Simulation summary

According to r2SCAN + T-matrix and Boltzmann transport, Zr incorporated on the In sublattice (Zr_In) in rhombohedral GaInZnO4 [R3m] (modeled as ordered, q = +1 defects at 1E20/cm³, 300 K, single-mode relaxation-time approximation, no phonon scattering by electrons or holes) (remark: this method missed its lab check on dopants that give free carriers; the defect's scattering is probably a little low; the change in the bonds probably reaches beyond the atoms calculated; the real, disordered material conducts heat much less well) has a MFP below which phonons contribute 50% of the lattice thermal conductivity of 170 nm.